Computed values

trigonal CdPbSe$_3$Sn in P3m1, trigonal was studied in r2SCAN meta-GGA, where its calculated E$_{gap}$ equals 0.38 eV.
tetragonal Br$_4$Cl$_2$IrK$_2$ in I4/mmm, tetragonal was studied in BLYP (remark: doubtful: the smearing may have much effect on the result), where its density of states within about 0.2 eV of the Fermi energy equals 0.881 states/eV per atom, its spin polarization near the Fermi level equals -9.06 % and its max. atomic spin moment m$_s$ equals 0.116 Bohr magnetons.